Simulation summary

| compound | symmetry | functional | remark | result |
|---|---|---|---|---|
| Zr2PtS6 | P-3m1 | LDA | doubtful: it includes the strain energy of another functional's geometry | energy of formation -1.30 eV/atom |
| MnAsSe4 | No. 2 | r²SCAN+rVV10 | - | density of states within about 0.4 eV of the Fermi level 0.302 states/eV per atom; spin polarisation near the Fermi level 10.73 %; largest spin moment on one atom 3.152 μB |